Calculated properties

According to r²SCAN molecular dynamics, the recoil ejection of AlF from the surface of a-Al<sub>2</sub>O<sub>3</sub> with OH (reconstructed), OH → F at 5.4 nm⁻² (kick along the outward normal to the group AlF as a whole with ligands that it shared with its neighbours, which has 3 Al-O and 1 F-Al bonds to the surface and whose Al lies 2.24 Å below the highest atom, 1.11 nm² cell at 0 K, one trajectory after a recoil of 21.57 eV) (remark: a learned potential made the glass) has a rise in potential energy 5.72 fs into the simulation of 1.58 eV, a rise in potential energy 11.66 fs into the simulation of 3.40 eV, a rise in potential energy 16.81 fs into the simulation of 4.81 eV, a rise in potential energy 24.27 fs into the simulation of 6.81 eV, a rise in potential energy 30.82 fs into the simulation of 8.48 eV and a rise in potential energy 39.83 fs into the simulation of 10.56 eV. According to PBEsol, a single Zn atom adsorbed on Ag(100) (remark: the same calculation in r2SCAN+rVV10 missed its lab check on barriers) has an E<sub>d</sub> (hopping, easiest direction) of 0.407 eV and an E<sub>exch</sub>, barrier for swapping with a top-layer atom of 0.558 eV. At the r2SCAN level, an In atom (bonded to 5 O; to 6 O without the defect; 2.37 Å from the defect) at an O vacancy holding one H (charge +1; as H on metal; the missing O was bonded to 4 In; nearest metals In at 2.1 Å, In at 2.2 Å, In at 2.4 Å, In at 2.8 Å and Zn at 3.7 Å) in amorphous In-Zn oxide (In:Zn = 2:1) (remark: such values missed their lab check, which had only other elements; a learned potential made the glass; the structure isn't a minimum in HSE06) shows a ¹¹⁵In quadrupole coupling C_Q (eQV_zz/h) of -157 MHz and an electric field gradient asymmetry parameter of 0.59. At the HSE06 level, N on a lattice site complexed with Pt on a lattice site (N<sub>Si</sub>–Pt<sub>Si</sub>) in Si (net spin 0 μB at charge +1 and 1 μB at charge 0) (remark: one charge is never the lowest (negative U); such barriers missed their lab check, and real ones can be far lower) shows a Marcus electron-capture barrier, q = +1 of 0.47 eV, a classical activation energy for hole capture at charge 0, from the CC diagram of 0.39 eV and a Marcus barrier for valence-band hole capture by the 0 charge state of 0.36 eV.